Computed values

crystal & case & functional & remark & result \\
\hline
tin telluride (100)/As$_{2}$SO$_{6}$(001) interface & - & r2SCAN+rVV10 & - & work of separation 0.26 J m-2; shortest interatomic distance across the interface 2.97 Å; interface dipole (ID) 0.13 eV \\
amorphous Nb1O1.52N0.65 on Ge & - & dielectric-dependent PBE0 & a learned potential made the glass; this method failed its lab check & calculated insulator bandgap E$_{g}$ 3.604 eV \\
ErSi on Si(111), with segregated P & - & r²SCAN & - & specific interfacial energy 0.57 J m-2 \\
P-4m2 InGaSb2(100) [zincblende (110)] on Fm-3m Rb2O(100) & - & r2SCAN+rVV10 & - & work of separation 0.32 J m-2; shortest interatomic distance across the interface 3.67 Å; interface dipole (ID) 2.73 eV \\
ferroelectric orthorhombic zirconia(110)/yttrium oxide (110) interface & - & r2SCAN+rVV10 & - & work of separation 3.02 J m-2; shortest interatomic distance across the interface 2.08 Å; interface dipole (ID) 1.38 eV \\
Cu$_{3}$Au(111)/Sr-terminated strontium hafnate (010) (orthorhombic perovskite type) & - & r2SCAN+rVV10 & - & interfacial separation 2.43 Å \\
crystalline MoPd deposited on a-HfO$_{2}$, interfacial oxygen 7 nm⁻² & - & r²SCAN & a learned potential made the glass; this method failed its lab check & effective work function 5.415 eV \\
crystalline NiRh on amorphous ZrO2 with 4.5 O/nm² between them & - & r2SCAN with HSE06 band edges & a learned potential made the glass; doubtful & p-type SBH 2.623 eV \\
In$_{0.6875}$Al$_{0.1875}$Ga$_{0.125}$As/Hg$_{0.4375}$Cd$_{0.0625}$Mg$_{0.5}$S$_{0.8125}$Se$_{0.125}$Te$_{0.0625}$ heterostructure (substrate: InP(110)) & - & HSE06 + SOC & - & E$_{v}$(first layer) - E$_{v}$(second layer) 1.075 eV; calculated band gap of the first layer 0.816 eV; calculated band gap of the second layer 1.750 eV \\
a-Hf$_{0.7}$La$_{0.3}$O$_{1.59}$N$_{0.18}$/gallium nitride & - & dielectric-dependent PBE0 & a learned potential made the glass & calculated insulator bandgap E$_{g}$ 5.094 eV \\
(11$\bar{2}$1)-oriented Er$_{3}$Si$_{5}$ contact on (001)-oriented silicon, with gallium substituted for silicon at the interface & 0.42×10¹⁴ per cm² & r²SCAN & an idealized interface; this method failed its lab check & interface segregation energy E$_{seg}$ with respect to bulk Si -1.00 eV; energy of segregation to the interface from within Er$_{3}$Si$_{5}$ -0.07 eV; change in n-type Schottky barrier height (doped − undoped) -0.01 eV \\
WSeS on PtTe2 & - & HSE06 with r2SCAN's spin-orbit shift & - & calculated band gap of the bottom layer 0.646 eV; calculated band gap of the top layer 1.904 eV \\